Simulation summary

| formula | symmetry | system | theory | remark | result | experiment |
|---|---|---|---|---|---|---|
| O5 Ti4 | I4/m | wavelength: 633, thickness: 10 | r2SCAN, from the optical spectrum | - | ħω_p (Drude) 4.62 eV | - |
| B2 O6 Sc1 Y1 | R3̄ | - | r2SCAN | - | lattice thermal conductivity along the a axis at 300 K from the Boltzmann transport equation with r2SCAN 9.33 W/m-K; κ_L along b at 300 K (r2SCAN, phonon BTE) 9.33 W/m-K; lattice thermal conductivity along the c axis at 300 K (BTE, r2SCAN) 7.65 W/m-K; cutoff MFP giving half of the total lattice thermal conductivity at 300 K by the BTE with the r2SCAN meta-GGA 35.2 nm; direction-averaged phonon thermal conductivity of the isotopically pure crystal at 300 K from the Boltzmann transport equation with r2SCAN 8.87 W/m-K; proportion of heat-carrying phonon scattering due to four-phonon interactions in an r2SCAN BTE calculation at 300 K 4.3 % | - |
| olivine-type Lu₂ZnS₄ | - | - | DD-r2SCANH with spin-orbit coupling | - | minimum direct energy gap less the fundamental gap with the dielectric-dependent hybrid DD-r²SCANH 0.00 eV | - |
| Mn₃(BO₃)₂ (manganese orthoborate) | Pnnm | - | r2SCAN+U | - | density ρ 4.07 g/cc; decomposition energy ΔE_d (compound minus competing phases) -12 meV/atom | density 3.98 g/cm³ (jimboite, measured specific gravity) |
| Al3 N4 Sc1 | Cm | - | r2SCAN | - | energy of the next band above the CBM at the same k-point, relative to the CBM 0.77 eV; smallest energy separation to the next band among states near the valence band maximum 0.08 eV; hole effective mass in the lightest direction 1.88 m_e; hole effective mass in the heaviest direction 23.42 m_e; depth of the highest opposite-spin valence state below the valence band maximum 0.00 eV; vertical energy spacing from the valence band edge to the next band below 0.29 eV | - |
| N2 Sc1 Ti2 | C2/m | - | r2SCAN | - | density ρ 4.62 g/cc; decomposition energy ΔE_d (compound minus competing phases) 68 meV/atom; cohesive energy (E_coh) 6.26 eV per atom; DOS(E_F) 0.34 per eV per atom | - |
| defect chalcopyrite zinc gallium sulfide | I4̄ | - | r2SCAN+rVV10 for the defects, against the other code's G0W0 band edges | - | p-type doping limit above the G0W0 VBM 1.72 eV; depth of the n-type pinning level below the G₀W₀ quasiparticle CBM 0.64 eV | - |
| Fe6Co | R-3m | - | PBEsol | - | mean spin polarization of the phonon-limited electrical conductivity 34 %; max. current spin polarization P_max over all directions (e–ph scattering only) 34 %; unsigned mean current spin polarisation with phonon scattering alone 34 %; phonon-limited resistivity along the most conductive direction at 300 K 6.71 μΩ-cm | - |
| Cs1 Ga1 S3 | P2₁/c | - | r2SCAN | - | ε_elec from r2SCAN 3.70 | - |
| Sc2 Se1 Si1 | Cmcm | - | linear response in r2SCAN | - | electron-phonon coupling strength from r²SCAN with any correction for spin-orbit interaction 0.26 | - |
| LaHCl2 | P63/mmc | - | rev-vdW-DF2 | - | cell volume per atom 22.5 Å^3/atom | - |
| Ga1 Hf5 Sn3 | P6₃/mcm | gap: HSE06, wavelength: 193, period: 100, width: 30, height: 150 | Meep, on PBEsol | - | ER of the wire-grid polarizer (WGP) at 193 nm 20.8 dB; transmittance of the wire-grid polariser at a wavelength of 193 nm 34 % | - |
| Cu2 O4 Sc1 | C2/c | - | Boltzmann equation in r2SCAN+U | without scattering by spins | κ_lat anisotropy ratio (max/min) at 300 K from BTE calculations using r2SCAN with a Hubbard U correction 1.39; κ_lat along the lowest-conductivity axis (T = 300 K, BTE, r²SCAN+U) 11.42 W/m-K; average κ_lat (r2SCAN+U, 300 K) 13.24 W/m-K | - |
| Bi3 S6 Y1 | P2₁/m | - | r2SCAN+rVV10 | - | total magnetic moment per atom 0.00 μ_B/atom | - |
| InAsO₄ (indium(III) arsenate) | P2₁/c | - | r2SCAN | - | calculated E_g 1.34 eV | - |
| tetragonal barium tungsten oxide | - | - | r2SCANh | - | calculated E_g 6.17 eV | - |
| Al1 Cu1 Hg2 Te4 | Pmn2₁ | - | r2SCAN+rVV10 | - | lattice thermal conductivity along the a axis at 300 K from the Boltzmann transport equation with r2SCAN 1.38 W/m-K; κ_L along b at 300 K (r2SCAN, phonon BTE) 0.83 W/m-K; lattice thermal conductivity along the c axis at 300 K (BTE, r2SCAN) 1.02 W/m-K; cutoff MFP giving half of the total lattice thermal conductivity at 300 K by the BTE with the r2SCAN meta-GGA 59.4 nm; direction-averaged phonon thermal conductivity of the isotopically pure crystal at 300 K from the Boltzmann transport equation with r2SCAN 1.08 W/m-K; proportion of heat-carrying phonon scattering due to four-phonon interactions in an r2SCAN BTE calculation at 300 K 26.0 % | - |
| Sc4ZnS2 | Cmcm | - | PBEsol | - | cell volume per atom 18.9 Å^3/atom | - |
| In1 Ru1 Sc2 | P4/mmm | - | r2SCAN | - | shear modulus G 55 GPa; Young's modulus E 139 GPa | - |
| Ni1 Zr2 | I4/mcm | gap: HSE06 | PBEsol, with independent particles | - | absorber thickness for OD = 3 at λ = 193 nm 50 nm; film n at 193 nm 1.11; imaginary part of the film's refractive index at 193 nm 2.23 | - |
| SrUO4 | R-3m | - | HSE06 | - | total magnetic moment per atom 0.00 μ_B/atom | - |
| Al1 B1 Cu2 Se4 | I4̄ | - | r2SCAN+rVV10 | - | formation energy per atom -0.45 eV per atom | - |
| Mg3 Rh3 Sn1 | R3m | - | r2SCAN | - | density ρ 6.90 g/cc; decomposition energy ΔE_d (compound minus competing phases) 123 meV/atom; cohesive energy (E_coh) 3.98 eV per atom; DOS(E_F) 0.46 per eV per atom | - |
| Ca1 Rh5 Ti4 | P4/mmm | - | r2SCAN | - | formation energy per atom -0.77 eV per atom | - |